Calculations on BiCrFO₄(110) [C2/m, No. 12] (top layer F, then O) with r²SCAN yield a surface relaxation Δz of the outer F atoms (relative to the slab center, outward positive) of -0.04 angstrom. With r²SCAN, we obtain for Cu₂S₃Ti(100) [C2/m, No. 12] (top layer Cu, then S) a surface relaxation Δz of the outer Cu atoms (relative to the slab center, outward positive) of -0.29 angstrom. Calculations on BaCo₂O₈V₂(101) [I4₁/acd, No. 142] (top layer O (out of CoO₂), then CoO (out of CoO₂) and O) with r²SCAN+U yield a surface relaxation Δz of the outer O atoms (relative to the slab center, outward positive) of -0.17 angstrom. With r²SCAN, we obtain for DyGa₂Ni(001) [Cmcm, No. 63] (top layer Ga, then DyNi) a surface relaxation Δz of the outer Ga atoms (relative to the slab center, outward positive) of -0.14 angstrom.